With r²SCAN on HSE06 geometries, we obtain for a vacancy of O next to interstitial H in monoclinic HfO2 [P21/c] (charge -2, spin 1/2, on the O site with 4 Hf at a mean 2.20 Å, about C1 symmetry, nucleus: Hf with 1 H at 1.96 Å and 6 O at 2.10 to 2.31 Å, 3.22 Å from the atom with the most spin) (remark: hardly checked against measurements for such a metal; the orbital term is left out, and may be large; the isotropic part lacks core polarization) an isotropic ¹⁷⁷Hf hyperfine coupling a of 7.23 MHz and an axial ¹⁷⁷Hf hyperfine coupling b (A∥ = a + 2b) of 5.16 MHz.